Computed values

When TaNbV10 (C2/m) is calculated with PBEsol+DMFT, the maximum long-time d-shell magnetic moment in the paramagnetic phase is 0.368 Bohr magnetons, the largest instantaneous d-shell moment m_inst is 1.914 Bohr magnetons and the quasiparticle mass enhancement is 1.313.
When TiNbCo4Ag2 (P-4m2) is calculated with r²SCAN (remark: doubtful), the average DOS within approximately ±0.4 eV of the Fermi level is 0.661 states/eV per atom, the spin polarization near the Fermi level is -21.33 % and the maximum spin magnetic moment on a single atom is 1.298 Bohr magnetons.
We ran HSE on W3Se2Te4 (P-6m2) and found that its calculated widest gap in the density of states around E_F is 0.632 eV and its calculated highest occupied to lowest unoccupied eigenvalue gap is 0.632 eV.
We ran GGA-PBEsol on TiZnGa (P6_3/mmc) and found that its enthalpy of formation is -0.38 eV per atom.